DFT results

Pd2AuIn2, (100)-oriented film, about 11 Å thick (on the ordered crystal's own axes), with Cu for the outermost In
functional: PBEsol
electron work function: 4.5 eV

Au2Cu (P-62m), (10-10) surface, 6.5 Å film
functional: r²SCAN
electron work function: 5.0 eV

HfTiMo2N4 (C2/m), (010) surface, 7.2 Å film
functional: HISS
electron work function: 3.2 eV

LaIr2B2C (I4/mmm), (100) surface, 3.8 Å film
functional: r²SCAN
electron work function: 4.1 eV

tetragonal NbMn4P2 (001) surface (P42/mnm), 7.2 Å film
functional: HISS
electron work function: 4.0 eV

SrBiSe2F, Si at the Bi position (SiBi) in a sheet, 1 in 4
functional: HISS
remark: doubtful
electron work function: 4.7 eV

Ag4Cu3 (C2/m), (110) surface, 10.9 Å film
functional: HSEsol
electron work function: 4.3 eV

tetragonal TiPtAu (110) surface (I4mm), 11.8 Å film
functional: LDA
electron work function: 4.8 eV

orthorhombic Mg2La3Au3Sn (010) surface (Amm2), 19.6 Å film
functional: PBEsol
electron work function: 3.1 eV

TiNi2Al5 (I4/mmm), (100) surface, 3.9 Å film
functional: LDA
electron work function: 4.5 eV

Hf4TiN5 (I4/m), (110) surface, 10.0 Å film
functional: MS-B86bl
electron work function: 2.4 eV

rhombohedral Co3Pd2Ni3 (11-20) surface (R3m), 5.1 Å film
functional: PBEsol
electron work function: 4.6 eV

rhombohedral PdGaO2 (11-20) surface (R-3m), 13.2 Å film
functional: N12
electron work function: 4.5 eV

VRh8, (100)-oriented film, about 8 Å thick ({110} on the underlying cubic axes), with Ir for the outermost Rh
functional: HSE06
electron work function: 4.7 eV

Sc3Ru2PdIn3 (P-62m), (10-10) surface, 13.2 Å film
functional: r²SCAN
electron work function: 3.8 eV

rhombohedral InAlTe3 (R3m), freestanding sheet, 1 layer
functional: optB86b-vdW
remark: doubtful
electron work function: 5.4 eV

tetragonal MgCo4Ge6 (001) surface (I-42m), 12.9 Å film
functional: PBEsol
electron work function: 4.9 eV

rhombohedral Mg4Ag3Ge (11-20) surface (R-3m), 4.7 Å film
functional: HSE06
electron work function: 3.9 eV

Ta2W, (001) film, about 10 Å thick, with Ti for the outermost Ta
functional: HSE06
electron work function: 3.2 eV

tetragonal NbRu3 (100) surface (I4/mmm), 7.7 Å film
functional: r2SCAN+SOC
electron work function: 4.4 eV

orthorhombic Sc3GaO (110) surface (Cmcm), 6.4 Å film
functional: r²SCAN
electron work function: 3.1 eV

SrPtAuSn2, (100)-oriented film, about 9 Å thick (on the ordered crystal's own axes)
functional: mBEEF
electron work function: 4.1 eV

monoclinic Ti4W (001) surface (P21/m), 6.9 Å film
functional: HSE06
electron work function: 3.2 eV

hexagonal Mn3Ge (0001) surface (P63/mmc), 6.2 Å film
functional: r²SCAN
remark: doubtful
electron work function: 4.5 eV

hexagonal IrCo2 (11-20) surface (P-6m2), 3.9 Å film
functional: HISS
remark: not the ground state
electron work function: 4.5 eV

beta-molybdenum monoboride (100) surface, 7.8 Å film
functional: r²SCAN
electron work function: 4.4 eV

hexagonal ZrNb3N4 (11-20) surface (P-6m2), 6.0 Å film
functional: r²SCAN
electron work function: 3.8 eV

BaMnCoP2, (100)-oriented film, about 8 Å thick
functional: r²SCAN
remark: doubtful
electron work function: 3.5 eV

orthorhombic WPt2 (001) surface (Cmcm), 4.5 Å film
functional: r²SCAN
electron work function: 5.2 eV

In4SbSe3 (I4/mmm), (100) surface, 5.9 Å film
functional: r²SCAN
remark: doubtful
electron work function: 4.4 eV

orthorhombic PtAu (100) surface (Cmmm), 6.9 Å film
functional: HSEsol
electron work function: 4.9 eV

CaIr2GaSi, (100)-oriented film, about 8 Å thick (on the ordered crystal's own axes)
functional: HSE06
electron work function: 4.2 eV